Computed values

[HSE06] Ba5Sb4 (space group Cmce), (001) surface, 4.5 Å film: theoretical Eg = 1.08 eV
[r2SCAN] Nb8CuRh7 (space group Fmmm), close pair: DOS within ~0.4 eV of EF = 0.813 states/eV per atom, defect–defect interaction energy (negative if attractive) = 0.044 eV